Simulation summary

| Crystal | Symmetry | Case | Functional | Result |
|---|---|---|---|---|
| Mg2SnGeAs4 | I-4 | - | PET-MAD-S 1.6 (machine-learned potential) | cell volume per atom 26 Å³ per atom |
| B2NP | Pmc2_1 | (100)-plane biaxial strain: -2.4% | GFN1-xTB (tight binding) | calculated bandgap 2.5 eV |